DFT results

C15H13KN2OS2 in P-1 by r²SCAN+rVV10 => electron density-of-states effective mass 8.1 m_0, effective density of states in the conduction band at 300 K 5.8e+20 per cm³, energy separation to the next conduction band 0.05 eV, hole effective mass mp* 16 m_0, effective hole mass for density of states calculations 9.3 m_0, Nv at 300 K 7.1e+20 per cm³
C15H17N3O in P-1 by r²SCAN+rVV10 => electron density-of-states effective mass 5.5 m_0, effective density of states in the conduction band at 300 K 3.2e+20 per cm³, energy separation to the next conduction band 0.13 eV, hole effective mass mp* 6.8 m_0, effective hole mass for density of states calculations 4.7 m_0, Nv at 300 K 2.5e+20 per cm³